alpha-quartz germanium dioxide, diffusion of interstitial iron, path: the lowest for long-range travel along one line, charge +2 / r2SCAN (remark: not checked against measurements) / activation energy for migration: 0.11 eV
B at the Σ7 (111) twist grain boundary in fcc Cu, interstitial, 0.86 solute atoms per nm² / LAK + Landauer transport (remark: the same calculation in r2SCAN missed its lab check on pure metals' clean boundaries; the solute changed the boundary's structure; may not be converged) / solute-induced increase in specific grain boundary resistance: 0.035 fΩ m² / area-specific resistance: 0.140 fΩ m² / mean probability of electron backscattering at the interface: 13.5 % / Landauer conductance per unit cross-sectional area: 0.9651 ×10¹⁵ S/m²